Calculated properties

- BeCdHgTe3 (Cm): LDA electron effective mass m* 0.06 m_0
- PbCdF4 (C2/m), on the lattice of PbCuF4: SevenNet-0 (machine-learned potential) Voigt–Reuss–Hill shear modulus 19.70 GPa, isotropic Young's modulus in the Voigt–Reuss–Hill (VRH) scheme 51.91 GPa, polycrystalline Poisson's ratio ν (Hill average) 0.318, longitudinal wave velocity of the polycrystalline aggregate 3.285 km/s, aggregate shear-wave velocity V_S 1.697 km/s, Debye temperature Θ_D from the average sound velocity 224.4 K